Calculated properties

Substitutional P on the C site in Hf4ZrC4 (#87) (1 in 16) was studied in PET-OMat-S (machine-learned potential), where its energy of substitution equals 0.49 eV.
Within r2SCAN+rVV10, substitutional F on the O site (next to 1 Zn) in Sr2CoZnO2Se2 (#8) (1 in 8) is found to have an energy of substitution of -0.47 eV.
Within PET-OMAD-S (machine-learned potential), substitutional Al on the In site in Cu3In (#12) (1 in 8) is found to have an energy of substitution of -0.76 eV.
Within HSE06, substitutional Cl on the N site in Zr4AlN2 (#63) (1 in 8) is found to have an energy of substitution of 2.75 eV.
Within PBEsol, substitutional Te on the S site (next to 1 Sb) in a sheet of SbS2 (1 in 20) is found to have an energy of substitution of 0.60 eV.
Sr substituting for La in LaNbSi3 (P63/mmc) (1 in 6) was studied in r2SCAN+SOC, where its energy of substitution equals 1.22 eV.
Zn substituting for Ga in Ga2Se5 (I4/m) (1 in 8) was studied in MACE-MPA-0 (machine-learned potential), where its energy of substitution equals 0.29 eV.
Substitutional Mn on the Sb site (5-fold site) in stibnite antimony trisulfide (1 in 16) was studied in rVV10, where its energy of substitution equals 0.03 eV.
Within PET-OMAD-S (machine-learned potential), substitutional Hf on the Zr site (17-fold site) in Zr5Ga3O (#193) (1 in 20) is found to have an energy of substitution of 0.22 eV.
Substitutional Ta on the Zr site (14-fold site) in kappa-phase Zr9Mo4O3 (1 in 18) was studied in WC (remark: doubtful: it includes the strain energy of another functional's geometry), where its energy of substitution equals 0.74 eV.
Substitutional Co on the Re site in ReSTe (#119) (1 in 8) was studied in r2SCAN, where its energy of substitution equals 1.32 eV.
Within r2SCAN, substitutional In on the Hg site in Ag2HgSnS2Te2 (#5) (1 in 4) is found to have an energy of substitution of -0.42 eV.
Br substituting for Te (site 2 of 5) in WMo3Se3Te5 (P1) (1 in 10) was studied in r2SCAN+rVV10, where its energy of substitution equals 0.41 eV.
Substitutional Ti on the Ta site (next to 5 Ru and 3 Ta) in Ta2Ru (#164) (1 in 24) was studied in r2SCAN+SOC (remark: doubtful: it includes the strain energy of another functional's geometry), where its energy of substitution equals -0.39 eV.
Within vdW-DF-C09, Cl substituting for O in BaZnOS (P3m1) (1 in 9) (remark: doubtful: it includes the strain energy of another functional's geometry) is found to have an energy of substitution of 2.74 eV.
Substitutional P on the Se site in MgAl2Se4 (#121) (1 in 20) was studied in MS1 (remark: doubtful: it includes the strain energy of another functional's geometry), where its energy of substitution equals 1.82 eV.
Within HSE06, substitutional In on the Mg site in MgYAu2 (#225) (1 in 8) is found to have an energy of substitution of -0.01 eV.
Within r2SCAN, substitutional Ni on the Ir site in HfIrAl2 (#63) (1 in 8) is found to have an energy of substitution of 0.75 eV.
Substitutional Ti on the vanadium site in a sheet of V2CdBr6 (1 in 10) was studied in PBEsol, where its energy of substitution equals -0.60 eV.
Within r2SCAN, substitutional K on the La site (15-fold site) in LaPtSn2 (#11) (1 in 8) (remark: doubtful) is found to have an energy of substitution of 2.19 eV.
Substitutional Ru on the Rh site (11-fold site) in SrRh6Sb3As (#187) (1 in 18) was studied in r2SCAN+rVV10, where its energy of substitution equals 0.57 eV.
Ag substituting for Pt (9-fold site) in HfPt2NiSi4 (Pm) (1 in 8) was studied in r2SCAN, where its energy of substitution equals 1.99 eV.
Substitutional S on the As site (site 2 of 3) in ordered AlP0.25As0.75 (#156) (1 in 12) was studied in PBEsol, where its energy of substitution equals 0.14 eV.
Within PET-OMat-S (machine-learned potential), substitutional In on the Au site in PtAu2Zn (#123) (1 in 16) is found to have an energy of substitution of -0.20 eV.